First-principles data

half-Heusler MgAuSn, r2SCAN structure by LAK + Boltzmann transport with a constant mean free path (remark: not checked against measurements) => transverse orbital magnetoresistance Δρ/ρ (averaged over three axes, with field times mean free path at 100 T nm) 0.85 %, transverse orbital magnetoresistance Δρ/ρ (averaged over three axes, with field times mean free path at 1000 T nm) 23 %, longitudinal orbital magnetoresistance Δρ/ρ (averaged over three axes, with field times mean free path at 100 T nm) 1.1 %, longitudinal orbital magnetoresistance Δρ/ρ (averaged over three axes, with field times mean free path at 1000 T nm) 20 %
low-density a-InGaZnO4 model with ρ = 5.24 g·cm⁻³, In atom (bonded to 5 O; 2.65 Å from the defect) at interstitial H (charge -1; as a hydroxyl; nearest metals Zn at 2.5 Å, In at 2.7 Å, Zn at 2.7 Å, Ga at 3.0 Å and Zn at 3.2 Å) by r²SCAN (remark: such values missed their lab check, which had only other elements; a learned potential made the glass; metals trap two of the electrons, and in HSE06 such forms are almost never as stable as charge +1; includes a lasting rearrangement of the glass; the sign means little, as η is near 1) => quadrupole coupling C_Q of ¹¹⁵In 134 MHz, field-gradient asymmetry η 0.98
Ta in Im-3m, No. 229, isolated 1.17 nm thick (110) slab, 5 atomic layers, with 6.5 N atoms/nm² adsorbed in an ordered layer on the top face, 300 K, current along [001] by r²SCAN (remark: not checked against measurements) => ballistic conductance per width 20.4 G₀/nm, ballistic conductance per cross-sectional area 1.35 ×10¹⁵ S/m², ratio to the bulk's ballistic conductance per area 0.765, ratio to the bulk's conductivity (at the same constant relaxation time) 0.617, ratio to the clean film's ballistic conductance (along the same crystal direction) 0.873
interstitial metal atom, Ba, in a-SiN:H with hydrogen concentration of 20 at.%, charge 0, mean over cells' lowest sites by PBEsol on r2SCAN geometries (remark: not checked against measurements; the glass is a bond-switching model) => solution energy (against bulk Ba) -2.14 eV, solution energy (against a free Ba atom) -4.26 eV
In-doped wurtzite AlN with In on 8.33% of cation sites, filling adjacent (0001) planes one after another, stress-free, Al44In4N48 cell by r²SCAN => static permittivity perpendicular to c (at fixed strain) 8.12, static permittivity along c (at fixed strain) 9.43
Σ3 (112) symmetric tilt grain boundary about the [1-10] axis in CsCl-type RuAl, with S substituting for Al, 1.15 solute atoms per nm² by PBEsol + Landauer transport (remark: the same calculation in r2SCAN missed its lab check on pure metals' clean boundaries; may not be converged) => specific resistance added to the clean boundary's 0.025 fΩ m², specific resistance 0.647 fΩ m², mean electron reflection probability 46.9 %, Landauer conductance per area 0.7251 ×10¹⁵ S/m²
gaseous CHCl, name: chloromethylene by ωB97M-V//ωB97X-D3(BJ) => C 2p share of the extra electron's orbital in the relaxed anion 86 %, Cl 3p share of the extra electron's orbital in the relaxed anion 12 %, root-mean-square radius of the extra electron's orbital in the relaxed anion 1.5 Å
gaseous Rh(NMe2)2⁺, singlet, cation of: bis(dimethylamido)rhodium by PBE0-D3(BJ)//ωB97X-D3(BJ) (remark: a ground state's spin is unsure) => electronic energy of the triplet relative to the singlet 0.07 eV, electronic energy of the quintet relative to the singlet 0.27 eV
c-In2O3, Cu dopant on an In site, on the In site with 6 O neighbours at a mean 2.18 Å, net spin 3 μB at charge +1 and 2 μB at charge 0 by DD-r2SCAN (remark: the spin is unsure; such values missed their lab check) => effective phonon energy (charge +1, along the +1/0 configuration coordinate) 26 meV, relaxation energy (charge 0, from the geometry of charge +1) 1.18 eV, Huang Rhys factor (charge 0, from the geometry of charge +1) 33, effective phonon energy (charge 0, along the +1/0 configuration coordinate) 32 meV, emission width at 0 K (electron capture at charge +1) 0.48 eV
bare Co(0001), reaction [C2H3O2]* + MoCl5 → Cl* + [C2H3O2]MoCl4* at a full inhibitor layer of acetic acid (bound by AcOH → C2H3O2* + ½ H2; 6.8 per nm²), less one molecule per cell,, 1.47 nm² cell by optB88-vdW//r2SCAN+rVV10 (remark: not checked against measurements) => reaction energy (from the separated reactants to the adsorbed products) -2.30 eV
gas-phase ion-pair formation e⁻ + HfCl4(PMe3) → HfCl4⁻ + PMe3⁺ + e⁻ by B2GP-PLYP-D3(BJ)//ωB97X-D3(BJ) (remark: not checked against measurements) => thermochemical threshold energy at 0 K 7.81 eV
electron-induced dipolar dissociation of gaseous YI2 into I⁻ and YI⁺ by PBE0-D3(BJ)//ωB97X-D3(BJ) (remark: not checked against measurements) => thermochemical threshold energy at 0 K 7.03 eV
aqueous cleavage of the Si-O bond of SiF-O at a corner of the cage Si4O6, whose other corners bear H (a cluster model of SiO2) by H3PO4, 3 further explicit waters, etchant at 1 mol/L, associative path by ωB97M-V/SMD//B3LYP-D4 (remark: this method missed its lab check) => electronic energy of the third intermediate relative to the separated reactants (adduct) -50.8 kJ/mol, electronic energy of the fourth transition state relative to the separated reactants (Si-O breaks) -45.9 kJ/mol, electronic energy of the product complex relative to the separated reactants -116.6 kJ/mol
single magnesium atom substituted into the rhodium lattice 5.2 Å beneath the (110) face by RPBE on rescaled rev-vdW-DF2 geometries (remark: the same calculation in rev-vdW-DF2 missed its lab check on pure metals) => substitution energy (Mg taken from solid Mg, Rh returned to solid Rh) -0.81 eV
Cl on O's site in a stack of amorphous HfO2 and amorphous SiO2 between TiN(001) electrodes with 1.7 more O per nm², 2.4 Å from the electrode's outer plane at interface 1 (with the amorphous HfO2), at a site bonded to 2 Hf + 1 Ti, 8.6×10¹³ per cm² by LAK (remark: one site in one model; includes a wider rearrangement of the stack; not checked against measurements) => formation energy at the electrode's Fermi level (against Cl2 molecules and O2 molecules) 4.88 eV
polar o-phase (Pca21) HfO2 (111) film with 5 layers of metal ions and vacuum on both sides, polar axis c, with 4 × (O replaced by NH) on each face per 45 Å² cell by PBEsol on r2SCAN+rVV10 geometries (remark: not checked against measurements) => energy of the crystal that it was cut from relative to the bulk monoclinic (P21/c) phase 60.0 meV per cation
amorphous Al2O3 with 7.2 OH per nm², pentanenitrile adsorbed, 1.11 nm² cell, gas at 10 Pa by transition-state theory on r2SCAN+rVV10 (remark: not checked against measurements; one patch of a glass that a learned potential made; the slab has a lower form) => log10 of the equilibrium fractional coverage by the intact molecule, ignoring reactions (250 °C) -3.1
reaction [TaF(OH)5]⁻ (octahedral, singlet) → [TaOF(OH)3]⁻ (trigonal bipyramidal, singlet) in water, balanced by liquid water by LC-ωPBE-D3(BJ)/SMD//B3LYP-D4 with no outer waters (remark: not checked against measurements) => standard Gibbs energy change at 25 °C 4.9 kJ/mol
reaction TiCpCl3* + H* → TiCl3* + CpH* on Al-terminated Al3Ti(110) by r2SCAN+rVV10//rev-vdW-DF2 (remark: the same calculation in rev-vdW-DF2 missed its lab check; may include the slab's own magnetism; the path may rise further; a lower minimum lies just before the saddle; only an estimate, as no saddle converged) => activation barrier from the separately adsorbed reactants 0.01 eV
Si(001)-(2×1):H surface (termination intact outside the sites involved), band of the bend of GeH bonded to Ge and two Si (the higher in wavenumber of 2 such; one mode per cell) at the reacting site after the step H2O(g) → OH* + H* (at the two atoms of one dimer (bare Ge and bare Ge)), 2.4 nm² cell by rev-vdW-DF2 (remark: not checked against measurements; the product may have lower forms) => infrared intensity (per cell, field normal to the surface) 0.0 km/mol
aqueous conversion of [As(C2O4)(OH)] (trigonal pyramidal, singlet, ligand bound by 2 carboxyl O) to [As(C2O4)(OH)(H2O)] (seesaw, singlet, ligand bound by 2 carboxyl O), balanced by liquid water; ligand, in any protonation state: oxalate by PBE0-D3(BJ)/SMD//B3LYP-D4 with no outer waters (remark: not checked against measurements) => standard Gibbs energy change at 25 °C 10.7 kJ/mol
gas-phase ion-pair formation e⁻ + SnCl3(NEtMe) → SnCl2(NEtMe)⁺ + Cl⁻ + e⁻ by r2SCAN-D4//ωB97X-D3(BJ) (remark: not checked against measurements) => thermochemical threshold energy at 0 K 7.57 eV
free pair of neutral sodium and lutetium atoms, lowest electronic state found, spin-unrestricted by scalar-relativistic ωB97M-V (remark: unlike r2SCAN's) => net number of unpaired spins (2.8 Å apart) 0.00, net number of unpaired spins (3 Å apart) 0.00
Si0.5Ge0.5(001)/SiO2 interface with Si0.5Ge0.5 pseudomorphically strained to Si, Si dangling bond (backed by two Si and one Ge, a model of the Pb1 centre) near the interface, 1.0 Å into the Si0.5Ge0.5 from interface 1, total charge 0, reaction: Si• + H2 → Si-H + H by LC-ωPBE + transition-state theory with a kT/h prefactor (remark: one path at one site in one model; the same calculation in HSE06 missed its lab check) => log10 of the zero-point-corrected forward rate per second (at 125 °C) -0.5, log10 of the zero-point-corrected forward rate per second (at 400 °C) 5.2, log10 of the zero-point-corrected reverse rate per second (at 125 °C) 10.3, log10 of the zero-point-corrected reverse rate per second (at 400 °C) 11.6